DFT results

* orthorhombic intermetallic Pr3Ni2Ga2 (Pbcm, no. 57): GGA-PBE lattice constant a 5.735 Å, b 8.194 Å, lattice constant c 13.12 Å
* trigonal ordered Mo0.5W0.5N (P-3m1, no. 164), ε_[0001] = -2.4%, uniaxial: GGA-PBE lattice constant a 2.880 Å, lattice constant c 5.608 Å, D_calc 12.69 g cm⁻³, average distance from each atom to its closest neighbor 2.172 Å, minimum first-shell distance around W 2.169 Å, maximum first-shell bond length around tungsten 2.169 Å